formula, space group, case, theory, result, experiment
SnZrHfSe₆, -, two-dimensional structure, DFT (PBE), ionization potential 5.82 eV, -
NbV₂, P3̄m1, -, DFT (PBE), volume 15.5 Å³ per atom, -
ordered W₀.₂₅Mo₀.₇₅S₂, Pmm2, -, rev-vdW-DF2, volume 17.9 Å³ per atom, -
In2Al2N3As, Cm, -1.2% uniaxial strain along [010], DFT-LDA, "energy relative to the unstrained cell 1.002 meV/atom; uniaxial stress, positive in tension -1.773 GPa", -
Li₃As (lithium arsenide), P6₃/mmc, -, PET-OMAD-S (machine-learned potential), bulk modulus 34 GPa, -
PbHfO₃ (lead hafnate), I4/m, +3% biaxial strain parallel to (001), DFT (PBEsol), lattice constant a 13.37 Å; lattice constant c 3.896 Å; density 8.268 g/cm³; mean distance to the nearest neighbour 2.017 Å; shortest distance from O to its first shell of neighbours 1.925 Å; longest distance from O to its first shell of neighbours 2.043 Å, -
ScGe₂SbTe₅, P3m1, -, rVV10, shear modulus (Hill average) 21.84 GPa; Young's modulus (Hill average) 55.72 GPa; elastic constant C11 77.14 GPa; elastic constant C12 22.54 GPa; elastic constant C13 26.95 GPa, -
ZrSi₅N₈, Pm, -, DFT (PBEsol), volume 11.5 Å³ per atom, -
TiSiO4, Cmcm, -, PBE+U, energy relative to the F-43m structure 7.82 meV/atom, -
SnSc₆B₂Sb, P4/mmm, -, DFT (PBE), density of states within about 0.2 eV of the Fermi level 0.355 states/eV per atom, -
rocksalt titanium mononitride, -, -, r2SCAN meta-GGA, elastic constant C44 180.6 GPa, C44 163 GPa (cubic)
Ti₈CN₇, Cmmm, -, PET-OMat-S (machine-learned potential), lowest optical phonon at the zone centre (negative if imaginary) 147.5 cm⁻¹, -